{"formula": "iridium monosilicide (IrSi)", "sg": "Pnma, orthorhombic", "case": "diffusion of interstitial Mn, axes b < a < c", "xc": "PBEsol on r2SCAN geometries", "magnetic moment of Mn in the lowest-energy state [Bohr magnetons]": 1.39}
{"formula": "CNTi₂", "sg": "I4₁/amd, tetragonal", "case": "Mn on the N site, an ordered alloy", "xc": "optB86b-vdW on r2SCAN geometries", "Mn magnetic moment [Bohr magnetons]": 0}
{"formula": "titanium silicon carbide (Ti₃SiC₂)", "sg": "P6₃/mmc, hexagonal", "case": "Mn on the Si site", "xc": "PBEsol on r2SCAN geometries", "Mn magnetic moment [Bohr magnetons]": 2.70}